With r²SCAN with hybrid band edges, we obtain for amorphous Y0.7Ta0.3O1.31N0.33 on monolayer MoS2 (remark: a learned potential made the glass; this method failed its lab check) a ΔE$_{v}$ (hole barrier) of -0.198 eV.